Simulation summary

Cd3ZnSe2Te2 in P3m1, trigonal
functional: r2SCAN
K0: 46 GPa

CuO in P4/nmm, tetragonal
functional: r2SCAN+rVV10
DOS within ~0.4 eV of EF: 0.460 states/eV per atom

Sn2FeWO6 in C2/m, monoclinic
functional: PBE+U
magnetic moment per atom: 0.00 μ_B/atom

HfTaSi2 in P4/mmm, tetragonal
functional: r2SCAN
C13: 46.89 GPa
C33: 347.9 GPa
C44: 36.78 GPa
isotropic Poisson ratio (VRH): 0.301
longitudinal sound velocity vl (polycrystalline): 4.920 km/s
shear sound speed (polycrystalline): 2.623 km/s

LiH in Fm-3m, cubic, +2% (001) biaxial strain
functional: MACE-MPA-0 (machine-learned potential)
E_strained − E_unstrained: 1.787 meV/atom
average of the two in-plane principal stresses (tension taken as positive): 1.713 GPa

Y2HfSiO7 in Cm, monoclinic, -0.5% strain applied along the [001] axis
functional: PBE0@PBE
computed band gap Eg: 7.24 eV

wurtzite CdS
functional: LDA
computed direct gap Eg,dir: 0.956 eV
experiment: band gap = 2.42 eV (hexagonal)

K4Cl3Br in Pmmm, orthorhombic
functional: LDA
lattice parameter a: 3.695 Å
unit-cell parameter b: 5.232 Å
lattice constant c: 10.42 Å
ρ_calc: 2.824 g/cc
mean nearest-neighbour (NN) spacing: 3.156 Å
shortest K nearest-neighbour distance: 3.122 Å